DFT results

According to ωB97M-V/SMD//B3LYP-D4 with no outer waters, aqueous-phase [VO(C2HO4)(C2H2O4)(OH)(H2O)2]+ (distorted octahedral, singlet, ligand bound by 2 carboxyl O, protonated at carboxyl O ×3; ligand, in any protonation state: oxalate) has a V IAO atomic charge of 1.50 e, a net charge on the C2HO4 ligand from IAO population analysis of -0.52 e, a net charge on the C2H2O4 ligand from IAO population analysis of 0.16 e, an OH ligand charge (IAO) of -0.20 e, an IAO charge on the oxo ligand of -0.31 e and a mean IAO partial charge on the H₂O ligands of 0.19 e.